Relaxed structures from a DFT study of perovskite PbTiO3; (110) film at +2% biaxial strain

They can include metastable forms, forms that only their symmetry keeps from distorting, and reference structures, such as a clean host or a free molecule. Many lattices were held, and may come from another functional. Learned potentials proposed many of the starting structures, and made any amorphous part.

A crystal, started in the perovskite structure (PbTiO3), loosely relaxed in PBEsol while clamped as a (110) film:
{"group": "Pc", "cell": {"a": 3.825, "b": 4.071, "c": 8.385, "beta": 91.67}, "sites": [["O", "2a", 0.0075, 0.0122, 0.2659], ["O", "2a", 0.5034, 0.4885, 0.7589], ["O", "2a", 0.5046, 0.0069, 0.5115], ["Pb", "2a", 0.0244, 0.4984, 0.4473], ["Ti", "2a", 0.5115, 0.0136, 0.7212]]}

A crystal, started in the perovskite structure (12 O, 4 Pb and 4 Ti atoms), relaxed in PBEsol while clamped as a (110) film:
20
Lattice="4.139 -0.2248 -4.107 4.139 -0.2248 4.0341 -0.1369 -7.6916 0.0729" pbc="T T T"
Ti 2.146 -5.943 -2.077
Ti 2.215 -2.097 -2.114
O 3.921 -6.004 -1.952
O 5.991 -4.204 -1.956
O 3.989 -2.158 -1.988
O 6.059 -0.358 -1.993
Pb 4.42 -4.202 -0.106
Pb 0.281 -3.977 -0.069
Pb 4.489 -0.356 -0.142
Pb 0.349 -0.131 -0.106
O 6.071 -2.266 0.047
O 6.002 -6.111 0.084
O 1.863 -5.887 0.12
O 1.932 -2.041 0.084
Ti 2.146 -5.943 1.993
Ti 2.215 -2.097 1.957
O 3.921 -6.004 2.119
O 5.991 -4.204 2.114
O 3.989 -2.158 2.082
O 6.059 -0.358 2.078

A crystal, started in the perovskite structure (12 O, 4 Pb and 4 Ti atoms), relaxed in r2SCAN+rVV10 while clamped as a (110) film:
20
Lattice="4.1336 -0.2096 -4.0984 4.1336 -0.2096 4.0331 -0.1356 -7.7125 0.0653" pbc="T T T"
Ti 2.145 -5.951 -2.074
Ti 2.213 -2.095 -2.106
O 3.918 -6.008 -1.954
O 5.987 -4.194 -1.956
O 3.986 -2.152 -1.987
O 6.055 -0.337 -1.988
Pb 4.41 -4.187 -0.101
Pb 0.277 -3.978 -0.069
Pb 4.478 -0.331 -0.134
Pb 0.344 -0.121 -0.101
O 6.061 -2.252 0.048
O 5.993 -6.108 0.081
O 1.86 -5.899 0.113
O 1.928 -2.042 0.081
Ti 2.145 -5.951 1.992
Ti 2.213 -2.095 1.959
O 3.918 -6.008 2.112
O 5.987 -4.194 2.11
O 3.986 -2.152 2.079
O 6.055 -0.337 2.077

A crystal, started in the perovskite structure (12 O, 4 Pb and 4 Ti atoms), relaxed in LDA while clamped as a (110) film:
20
Lattice="3.9769 -0.1267 -4.0243 3.9769 -0.1267 3.9784 0.0487 -7.7492 0.0459" pbc="T T T"
Ti 2.149 -5.945 -2.059
Ti 2.125 -2.071 -2.082
O 3.967 -5.947 -1.889
O 5.905 -4.084 -1.9
O 1.928 -3.957 -1.877
O 3.943 -2.073 -1.912
O 5.881 -0.209 -1.923
O 1.904 -0.083 -1.9
Pb 4.237 -4.133 -0.155
Pb 4.212 -0.258 -0.178
Pb 0.235 -0.131 -0.155
Pb 0.26 -4.006 -0.132
O 5.932 -6 0.085
O 1.955 -5.873 0.108
O 5.908 -2.126 0.062
O 1.931 -1.999 0.085
Ti 2.149 -5.945 1.942
Ti 2.125 -2.071 1.919
O 3.967 -5.947 2.113
O 3.943 -2.073 2.09
